First-principles data

compound  symmetry  theory  Fröhlich scattering fraction for electrons in the impurity-free crystal at 900 K [%]  n-type power factor anisotropy at 900 K (AMSET, best-axis peak over worst-axis value at the same doping)  AMSET power factor at 900 K and optimal electron doping along the most favourable axis [μW/(cm K²)]  electrical conductivity at an electron concentration of 10¹⁹ cm⁻³ and 900 K (AMSET) [S/cm]  μ_e (n = 10¹⁹ cm⁻³, 900 K, AMSET) [cm²/Vs]
MgCd2S3  Imm2  AMSET without the carriers' screening of phonons (r2SCAN's bands fitted to HSE06's, with spin-orbit coupling)  95  1.0  3.9  45  28
MgZnO₂  P3m1, trigonal  AMSET without the carriers' screening of phonons (r2SCAN's bands fitted to HSE06's, with spin-orbit coupling)  89  1.0  2.8  24  15
BaCu2SnS4  P3121  AMSET without the carriers' screening of phonons (r2SCAN's bands fitted to HSE06's, with spin-orbit coupling)  96  1.1  4.7  58  36
MgZn₂Se₃  Cc, monoclinic  AMSET without the carriers' screening of phonons (r2SCAN's bands fitted to HSE06's, with spin-orbit coupling)  96  1.0  4.5  83  52
LaBi3Te6  P21/m  AMSET without the carriers' screening of phonons (r2SCAN's bands fitted to HSE06's, with spin-orbit coupling)  98  3.2  8.0  55  11
ilmenite CdSnO₃  -  AMSET without the carriers' screening of phonons (r2SCAN's bands fitted to HSE06's, with spin-orbit coupling)  99  1.1  3.0  36  22
Ba₃Hf₂O₇  I4/mmm, tetragonal  AMSET without the carriers' screening of phonons (r2SCAN's bands fitted to HSE06's, with spin-orbit coupling)  99  5.8  8.7  4  3
MgHgZn2Se4  I-42m  AMSET without the carriers' screening of phonons (r2SCAN's bands fitted to HSE06's, with spin-orbit coupling)  96  1.1  4.0  83  52